Simulation summary

Formula & Case & Method & Remark & Transition level above valence band of In0.5Ga0.5As (+1/-1) [eV] \\
\hline
interstitial H near the interface of Al2O3 on In0.5Ga0.5As(110) & 8.0 Å into the In0.5Ga0.5As from interface 2, the lower (110) face of In0.5Ga0.5As against Al2O3, bonded to 1 As at charge +1, bonded to 1 Ga at charge -1 & TASK & one site in one model; its depth differs with its charge; the same calculation in HSE06 missed its lab check & 0.57 \\